freestanding (111)-oriented monoclinic ZrO2 (P21/c) thin film with a thickness of 6 cation layers, bare, doped with 2 La for Zr and 1 O vacancy per 49 Å² cell, dopants in the middle layers | r²SCAN on r²SCAN+rVV10 geometries (remark: not checked against measurements) | ΔE_sol(La) (hex. La2O3 in, monoclinic ZrO2 out) 0.740 eV per La | absolute change on doping in the vacuum-level difference between the two faces 0.46 eV